Q: What does r²SCAN+U give for hexagonal Mg₂Co₃O₈ (space group P6₃mc, No. 186)?
A: The calculated energy gap is 1.40 eV.

Q: What does r²SCAN give for tetragonal Fe₂Pd₃Au (space group P4/mmm, No. 123)?
A: The calculated energy gap is 0.00 eV.